diamond (carbon), Be–vacancy complex (Be_{C}–V_{C}), charge -3, spin 1/2, about Cs symmetry, nucleus: C with 4 C at 1.52 to 1.56 Å, 1.52 Å from the atom with the most spin, mean of 2 alike by HSE06 -> principal ¹³C hyperfine coupling constant of smallest magnitude -11.9 MHz, A(¹³C) principal value (second largest in magnitude) -13.7 MHz, ¹³C hyperfine principal value A_zz (largest in magnitude) -14.1 MHz, core spin-polarisation contribution to the ¹³C Fermi contact term 1.61 MHz